Calculated properties

With r2SCAN+rVV10, we obtain for ZrN(100)/Ga₃PO₇(112̄0) a closest atomic contact across the interface of 2.06 Å and an interfacial dipole of -2.96 eV.
With r2SCAN+rVV10, we obtain for LaGa₂(101̄2)/Cu₂ZnSiTe₄(001) a closest atomic contact across the interface of 2.37 Å and an interfacial dipole of -1.57 eV.
Calculations on Ti₃O(101̄0)/La₂Si₂O₇(001) with r2SCAN+rVV10 (remark: this method failed a lab check: work of separation) yield an ideal work of separation (W_sep) of 1.55 J/m².
With DFT (r2SCAN), we obtain for TiRu on 4H-SiC(0001) an interfacial energy γ of 2.18 J/m².
With DFT (r2SCAN), we obtain for CdS(0001) with a Nb₃Rh overlayer an interfacial energy γ of -0.18 J/m².
With r2SCAN+rVV10, we obtain for Sb(0001)/YCo₅(0001) an ideal work of separation (W_sep) of 2.54 J/m², a closest atomic contact across the interface of 2.61 Å and a V_CPD of -0.39 eV.
Calculations on a Si₀.₀₉₃₇₅Ge₀.₉₀₆₂₅/Si heterostructure on Si₀.₂₅Ge₀.₇₅(110) with HSE06 + spin-orbit coupling yield a ΔEc (Si relative to Si₀.₀₉₃₇₅Ge₀.₉₀₆₂₅) of -0.460 eV, a ΔEv (Si₀.₀₉₃₇₅Ge₀.₉₀₆₂₅ relative to Si) of 0.598 eV, a computed band gap of Si₀.₀₉₃₇₅Ge₀.₉₀₆₂₅ of 0.771 eV and a computed band gap of Si of 0.909 eV.
Calculations on cubic GaN(110)/IrSb₃(110) with r2SCAN+rVV10 yield a closest atomic contact across the interface of 2.19 Å.
With r2SCAN+rVV10, we obtain for AgGaSe₂(103)/AgInS₂(103), fit 4 an ideal work of adhesion of 1.37 J/m², a minimum atom–atom separation across the interface of 2.29 Å and an interfacial dipole of -0.46 eV.
Calculations on Ir(001) deposited on fluorite-structured CeO₂(110) with r2SCAN+rVV10 with HSE06 band edges yield a barrier height ΦBn of 0.86 eV.
With r2SCAN+rVV10 with HSE06 band edges, we obtain for As₂Te₃(100)/BaHfN₂(001) a ΔEv (As₂Te₃ relative to BaHfN₂) of -0.15 eV and a ΔEc (As₂Te₃ relative to BaHfN₂) of -1.62 eV.
Calculations on Pnma SrZnO2(001) on Cccm SrGa2Te4(010) with r2SCAN+rVV10 yield an ideal work of separation (W_sep) of 0.75 J/m², a closest atomic contact across the interface of 2.35 Å and an interfacial dipole of 0.43 eV.
With r2SCAN+rVV10, we obtain for PdS(110)/YF₃(010) an ideal work of separation (W_sep) of 0.32 J/m², a closest atomic contact across the interface of 2.61 Å and an interfacial dipole of -0.29 eV.
With r2SCAN+rVV10, we obtain for Zn₂V₂O₇(110)/Al₅C₃N(0001) an ideal work of separation (W_sep) of 1.23 J/m², a closest atomic contact across the interface of 1.85 Å and an interfacial dipole of 1.30 eV.
With r2SCAN+rVV10, we obtain for Pd(111) deposited on lithium niobate-structured LiTaO₃(112̄0) a separation between the metal and substrate slabs of 1.72 Å.
With DFT (r2SCAN), we obtain for 3C-SiC(001) with a FeB₄ overlayer an interfacial energy γ of 2.19 J/m².
With dielectric-dependent PBE0, we obtain for amorphous Nb₀.₉Mg₀.₁O₂.₃₅ in contact with GaN (remark: a learned potential made the glass) a computed gate dielectric bandgap of 5.462 eV.
With DFT (r2SCAN), we obtain for amorphous ZrO2 on SiGe (remark: a learned potential made the glass; this method failed its lab check) a density of the dielectric of 5.262 g/cm^3 and an insulator ε∞ of 4.525.
Calculations on Sb₂Te₃(0001)/YScO₃(110) with r2SCAN+rVV10 yield an ideal work of separation (W_sep) of 0.35 J/m², a closest atomic contact across the interface of 3.09 Å and an interfacial dipole of 0.41 eV.
Calculations on Tc(101̄0)/PbS(100) with r2SCAN+rVV10 (remark: this method failed a lab check: work of separation) yield an ideal work of separation (W_sep) of 2.26 J/m².
Calculations on Si(001) with a Hf₃Si₂ overlayer, with segregated Au with DFT (r2SCAN) yield an interfacial energy γ of 0.89 J/m².
Calculations on 1L ZrS₂ on a Mg(101̄0) electrode with r2SCAN+rVV10 yield an unrelaxed interfacial cleavage energy of 1.122 J/m², a sheet-to-surface distance of 1.901 Å, a contact work function of 3.785 eV and a vacuum level with the sheet relative to that without it of 1.445 eV.
Calculations on BaZnOS(011)/hexagonal CdSe(112̄0) with r2SCAN+rVV10 with HSE06 band edges yield a ΔEv (BaZnOS relative to CdSe) of -0.04 eV and a ΔEc (BaZnOS relative to CdSe) of 1.88 eV.
Calculations on Rh(001) on CdF2(111) (fluorite structure) with r2SCAN+rVV10 (remark: this method failed a lab check: a work of adhesion's change between two substrates) yield a separation work of 0.93 J/m², a min(W_sep, 2γ_metal) of 0.93 J/m² and an equilibrium wetting angle θeq of 134 deg.